DFT results

Ge3Si2C (Imm2) / GGA-PBE / near-Fermi-level density of states (DOS, window half-width ≈ 0.2 eV) 0.051 states/eV per atom
Heusler LiAg2In / LAK / near-Fermi-level density of states (DOS, window half-width ≈ 0.2 eV) 0.286 states/eV per atom / mean carrier speed at the Fermi energy 12.50 10⁵ m/s
B1 TiC, biaxially strained by -0.75% in the (001) plane / GGA-PBEsol / near-Fermi-level density of states (DOS, window half-width ≈ 0.2 eV) 0.149 states/eV per atom / strain energy per atom 2.202 meV per atom / average in-plane stress (tensile positive) -4.785 GPa
HgSiBi2 (P3m1) / LDA (VWN) / near-Fermi-level density of states (DOS, window half-width ≈ 0.2 eV) 0.518 states/eV per atom / mean carrier speed at the Fermi energy 4.598 10⁵ m/s
Mg3ZnSe4 (Pm-3m) / MS2 (remark: doubtful) / near-Fermi-level density of states (DOS, window half-width ≈ 0.2 eV) 0.036 states/eV per atom
NbRhCoAg (Pmmm), biaxially strained by +2% in the (001) plane / r2SCAN meta-GGA / near-Fermi-level density of states (DOS, window half-width ≈ 0.2 eV) 0.265 states/eV per atom / mean carrier speed at the Fermi energy 3.847 10⁵ m/s / strain energy per atom 10.93 meV per atom / average in-plane stress (tensile positive) 6.024 GPa
Si2GeSn (P3m1), [11-20] axis strained uniaxially by +0.8% / r2SCAN meta-GGA / near-Fermi-level density of states (DOS, window half-width ≈ 0.2 eV) 0.025 states/eV per atom
D022 ZrAl3 (I4/mmm) / GGA-PBEsol / near-Fermi-level density of states (DOS, window half-width ≈ 0.2 eV) 0.348 states/eV per atom / mean carrier speed at the Fermi energy 5.880 10⁵ m/s
WN (F-43m) / GGA-PBEsol / near-Fermi-level density of states (DOS, window half-width ≈ 0.2 eV) 0.897 states/eV per atom / mean carrier speed at the Fermi energy 4.920 10⁵ m/s / energy relative to wurtzite 293.6 meV per atom
TiCoPtAl (Pmmm) / GGA-PBE / near-Fermi-level density of states (DOS, window half-width ≈ 0.2 eV) 0.897 states/eV per atom / mean carrier speed at the Fermi energy 2.576 10⁵ m/s
Co7Ru (Im-3m) / GGA-PBE / near-Fermi-level density of states (DOS, window half-width ≈ 0.2 eV) 1.387 states/eV per atom / spin polarisation near the Fermi level -75.90 % / maximum local spin moment 1.873 μ_B
α′-CoFe / PW91 / near-Fermi-level density of states (DOS, window half-width ≈ 0.2 eV) 0.742 states/eV per atom / mean carrier speed at the Fermi energy 3.422 10⁵ m/s / spin polarisation near the Fermi level -63.87 % / maximum local spin moment 2.723 μ_B; vs experiment: ordered moment 2.9 μB (for Fe, ordered alloy, neutron diffraction and magnetometer)